DFT results

Within r²SCAN shifted to the HSE06 gap, Be2Ac2SiO7 in P-42_1m is found to have an onset of direct absorption at 1 per μm of 6.37 eV, a calculated onset above band gap of 0.51 eV, an onset of direct absorption at 10 per μm of 7.51 eV, a direct absorption at 589 nm of 0.00 per μm and an efficiency of an ideal solar cell 0.5 μm thick by direct absorption of 0.0 %.
In3ZnAu4Ba2 in P-4m2 was studied in r²SCAN, where its mean Bader basin volume (Ba) equals 27.3 Å³, its mean Bader basin volume (Au) equals 29.2 Å³, its mean Bader basin volume (Zn) equals 18.1 Å³ and its mean Bader basin volume (In) equals 22.2 Å³.
Al5Ag4 in C2/m was studied in r²SCAN, where its electrons per atom (filled shells, Ag 4d) equals 9.7, its band centre from the Fermi level (filled shells, Ag 4d) equals -5.84 eV, its electrons per atom (filled shells, Al 3p) equals 2.3 and its band centre from the Fermi level (filled shells, Al 3p) equals -4.24 eV.
Within r²SCAN, RuCoCaAs2 in I-4m2 is found to have a permittivity at 633 nm (ε1) of -0.49 and a permittivity at 633 nm (ε2) of 20.
SnIn2Au2Ag7 in Imm2 was studied in r²SCAN, where its nearest neighbours (Au–In) equals 2.79 Å, its nearest neighbours (Ag–Au) equals 2.83 Å, its nearest neighbours (Ag–In) equals 2.84 Å, its nearest neighbours (Ag–Ag) equals 2.86 Å and its nearest neighbours (Ag–Sn) equals 2.92 Å.
Within r²SCAN+rVV10, InSb2S4Cl in C2/m is found to have an electrons per atom (filled shells, In 5s) of 0.9, a band centre from the valence band top (filled shells, In 5s) of -6.14 eV, an electrons per atom (filled shells, In 5p) of 1.5, an electrons per atom (filled shells, Sb 5s) of 1.9, a band centre from the valence band top (filled shells, Sb 5s) of -7.90 eV and an electrons per atom (filled shells, Sb 5p) of 2.3.
C12H13N3O5 in P-1 was studied in r²SCAN+rVV10, where its nearest neighbours (C–C) equals 1.38 Å.
Ga4Au3Ca2Ge in P-4m2 was studied in r²SCAN, where its resistivity times mean free path along worst axis equals 22.1 ×10⁻¹⁶ Ω m².
GaPd4Mn2Sb in R-3m was studied in r²SCAN, where its quadrupole coupling size (Ga) equals 4.60 MHz, its highest NQR line (Ga) equals 2.30 MHz, its field gradient Vzz (Sb) equals 2.38 ×10²¹ V/m², its field gradient's asymmetry (Sb) equals 0.00, its quadrupole coupling size (Sb) equals 31.2 MHz and its highest NQR line (Sb) equals 9.36 MHz.
Within r²SCAN, Al11MnY in C2/m is found to have a net moment of 0.00 μB/atom.
Within r²SCAN, Ti3SrRa2O9 in Cmm2 is found to have an electron density of states mass of 1.6 m_e, an effective density of conduction states at 300 K of 4.9e+19 per cm³, a distance to the next conduction band of 0.54 eV, a hole mass of 1.7 m_e, a hole density of states mass of 4.3 m_e and an effective density of valence states at 300 K of 2.3e+20 per cm³.
AmLuRa2O6 in Fm-3m was studied in r²SCAN, where its nearest neighbours (Am–O) equals 2.14 Å, its nearest neighbours (Lu–O) equals 2.20 Å and its nearest neighbours (Ra–O) equals 3.07 Å.